DFT results

anti-K2NiF4-type Ca₄Bi₂O, neutral vacancy on the Ca sublattice (VCa) (14-fold site), 35-atom host supercell, chemical potentials taken from the elemental phases | rMS-RPBEl (remark: doubtful: it includes the strain energy of another functional's geometry) | defect formation enthalpy ΔH_f 3.0 eV
ordered In₀.₈₇₅Al₀.₁₂₅As (No. 119), neutral As-on-In antisite (AsIn) (site 3 of 3), 32-atom host supercell, chemical potentials taken from the elemental phases | GGA-PBEsol | defect formation enthalpy ΔH_f 1.6 eV
Ir2Rh9Co (P4/mmm), neutral Ir-on-Co antisite, 48-atom cell, from the pure elements | GGA-PBEsol (remark: not the ground state) | defect formation enthalpy ΔH_f -0.3 eV
CaIrSn (No. 157), neutral vacancy on the Ir sublattice (VIr) (next to 3 Ca and 6 Sn), 27-atom host supercell, chemical potentials taken from the elemental phases | PET-OMat-S (machine-learned potential) | defect formation enthalpy ΔH_f 1.4 eV
CaY2HfP4 (P2/m), neutral Hf-on-Y antisite (site 1 of 2), 32-atom cell, from the pure elements | GGA-PBEsol | defect formation enthalpy ΔH_f 1.0 eV
Hf₃VS₂Se₆ (No. 8), neutral vacancy on the Hf sublattice (v_Hf) (next to 1 S and 5 Se), 36-atom host supercell, chemical potentials taken from the elemental phases | MACE-MPA-0 (machine-learned potential) (remark: doubtful: it includes the strain energy of another functional's geometry) | defect formation enthalpy ΔH_f 6.7 eV
Zn7S5SeTe (R3m), neutral Zn vacancy (site 1 of 7), 42-atom cell, from the pure elements | r²SCAN+D3(BJ) (remark: doubtful: it includes the strain energy of another functional's geometry) | defect formation enthalpy ΔH_f 3.7 eV
ordered PtSe₁.₆Te₀.₄ (No. 156), neutral vacancy on the Se sublattice (VSe) (site 8 of 8), 45-atom host supercell, chemical potentials taken from the elemental phases | PET-MAD-S 1.6 (machine-learned potential) (remark: doubtful: it includes the strain energy of another functional's geometry) | defect formation enthalpy ΔH_f 1.8 eV
Na3Mg2BiO6 (C2/m), neutral Bi-on-Mg antisite, 36-atom cell, from the pure elements | r²SCAN | defect formation enthalpy ΔH_f 5.9 eV
Al₄GeSiO₁₀ (No. 38), neutral vacancy on the O sublattice (VO) (site 1 of 6), 48-atom host supercell, chemical potentials taken from the elemental phases | LAK (remark: doubtful: it includes the strain energy of another functional's geometry) | defect formation enthalpy ΔH_f 6.4 eV
Sn₄Ge₄SSe₇ (No. 6), neutral vacancy on the Ge sublattice (VGe) (site 3 of 3), 32-atom host supercell, chemical potentials taken from the elemental phases | rVV10 | defect formation enthalpy ΔH_f 1.5 eV
ordered ZnS₀.₂₅Se₀.₇₅ (No. 156), neutral Cu at an interstitial site (Cuᵢ), 32-atom host supercell, chemical potentials taken from the elemental phases | DFT-LDA (remark: doubtful: it includes the strain energy of another functional's geometry) | defect formation enthalpy ΔH_f 2.4 eV